Relaxed structures from a DFT study of the reaction Ru(Me-amd)2(CO)2* → Ru(Me-amd)2(CO)* + CO* on Ru(0001) precovered with 4.4 C2H5 per nm²

They can include metastable forms and reference structures, such as a clean host or a free molecule. Learned potentials proposed many of the starting structures, and made any amorphous part.

A slab (C14H35Ru100), relaxed in rev-vdW-DF2 with the first 50 atoms held:
149
Lattice="13.5531 0 0 -6.7765 11.7373 0 0 0 27.5" pbc="T T F"
Ru 0 1.565 6
Ru 2.711 1.565 6
Ru 5.421 1.565 6
Ru 8.132 1.565 6
Ru 10.842 1.565 6
Ru -1.355 3.912 6
Ru 1.355 3.912 6
Ru 4.066 3.912 6
Ru 6.777 3.912 6
Ru 9.487 3.912 6
Ru -2.711 6.26 6
Ru 0 6.26 6
Ru 2.711 6.26 6
Ru 5.421 6.26 6
Ru 8.132 6.26 6
Ru -4.066 8.607 6
Ru -1.355 8.607 6
Ru 1.355 8.607 6
Ru 4.066 8.607 6
Ru 6.776 8.607 6
Ru -5.421 10.955 6
Ru -2.711 10.955 6
Ru 0 10.955 6
Ru 2.711 10.955 6
Ru 5.421 10.955 6
Ru 1.355 0.782 8.138
Ru 4.066 0.782 8.138
Ru 6.777 0.782 8.138
Ru 9.487 0.782 8.138
Ru 12.198 0.782 8.138
Ru 0 3.13 8.138
Ru 2.711 3.13 8.138
Ru 5.421 3.13 8.138
Ru 8.132 3.13 8.138
Ru 10.843 3.13 8.138
Ru -1.355 5.477 8.138
Ru 1.355 5.477 8.138
Ru 4.066 5.477 8.138
Ru 6.777 5.477 8.138
Ru 9.487 5.477 8.138
Ru -2.711 7.825 8.138
Ru 0 7.825 8.138
Ru 2.711 7.825 8.138
Ru 5.421 7.825 8.138
Ru 8.132 7.825 8.138
Ru -4.066 10.172 8.138
Ru -1.355 10.172 8.138
Ru 1.355 10.172 8.138
Ru 4.066 10.172 8.138
Ru 6.777 10.172 8.138
Ru -0.002 1.562 10.249
Ru 9.467 3.907 10.246
Ru -4.047 8.614 10.243
Ru 2.702 1.564 10.29
Ru 5.439 1.565 10.28
Ru 8.128 1.571 10.256
Ru 10.861 1.559 10.281
Ru -1.351 3.895 10.277
Ru 1.343 3.905 10.279
Ru 4.063 3.93 10.268
Ru 6.778 3.896 10.273
Ru -2.716 6.277 10.287
Ru -0.004 6.272 10.272
Ru 2.708 6.272 10.28
Ru 5.392 6.263 10.26
Ru 8.146 6.276 10.27
Ru -1.363 8.597 10.282
Ru 1.352 8.601 10.281
Ru 4.05 8.601 10.294
Ru 6.781 8.607 10.274
Ru 2.702 10.946 10.274
Ru -5.401 10.95 10.254
Ru -2.72 10.951 10.262
Ru 0.011 10.964 10.279
Ru 5.417 10.965 10.278
Ru 4.081 0.791 12.329
Ru 9.446 0.766 12.318
Ru 2.704 3.119 12.325
Ru 10.807 3.119 12.33
Ru -1.344 5.484 12.338
Ru 1.347 5.479 12.341
Ru 6.79 5.505 12.291
Ru 9.493 5.466 12.344
Ru 5.416 7.817 12.343
Ru -2.738 7.853 12.338
Ru -0.005 7.853 12.337
Ru 1.367 10.126 12.331
Ru 6.806 10.171 12.317
Ru 6.728 0.74 12.391
Ru 12.128 0.743 12.388
Ru 1.347 0.778 12.353
Ru -0.014 3.193 12.377
Ru 5.409 3.162 12.355
Ru 8.161 3.153 12.38
Ru 4.07 5.405 12.402
Ru 2.688 7.825 12.351
Ru 8.082 7.788 12.375
Ru -4.117 10.18 12.392
Ru -1.34 10.163 12.351
Ru 4.066 10.194 12.368
C 5.559 0.058 14.08
C 9.311 3.889 14.08
C -0.07 4.537 14.101
C 6.929 7.085 14.081
C -5.249 10.933 14.087
H 1.202 0.316 14.201
H 4.5 0.524 14.202
H 10.355 3.419 14.238
H 9.573 5.028 14.187
H -0.935 5.305 14.227
H 6.792 5.936 14.168
H 5.846 7.46 14.241
H 7.298 10.393 14.246
H -1.443 10.664 14.225
H 5.361 3.537 14.26
C 4.515 4.335 14.259
H 0.839 5.214 14.289
H 4.354 10.445 14.279
C 4.628 11.572 14.252
H 9.385 0.772 14.469
H 2.701 3.032 14.46
H 5.571 11.548 14.828
H 5.005 5.124 14.857
C 10.322 0.556 15.05
C 3.35 3.738 15.046
H -1.139 3.091 15.334
C 6.264 0.443 15.392
H 6.414 1.531 15.444
H 10.687 1.525 15.419
H 0.619 2.917 15.413
C 8.569 3.614 15.401
C -0.195 3.653 15.358
H 7.594 4.123 15.406
H 2.689 4.53 15.422
H 8.693 7.126 15.378
C 7.637 7.434 15.401
H -4.002 9.693 15.411
C -4.459 10.691 15.391
H 8.384 2.541 15.532
H -3.65 11.43 15.476
H 0.471 11.693 15.455
H 7.605 8.517 15.574
H 3.697 3.128 15.903
H 3.2 11.693 15.912
H 5.672 0.134 16.273
H 9.146 3.973 16.273
H -0.175 4.262 16.28
H 7.147 6.943 16.262
H -5.104 10.8 16.282
